Calculated properties

Q: What does HSE06 on r2SCAN geometries give for a Ga atom (bonded to 4 O; 3.61 Å from the defect) at interstitial H (charge -1; as a hydroxyl; nearest metals Zn at 2.4 Å, Zn at 2.5 Å, Zn at 2.6 Å, In at 3.3 Å and Ga at 3.4 Å) in underdense amorphous InGaZnO$_4$ of density 5.53 g/cm³ (remark: such values missed their lab check; a learned potential made the glass; it may ionize in a larger cell; metals trap two of the electrons, and in HSE06 such forms are almost never as stable as charge +1; includes a lasting rearrangement of the glass)?
A: The C_Q(⁷¹Ga) is -9.8 MHz.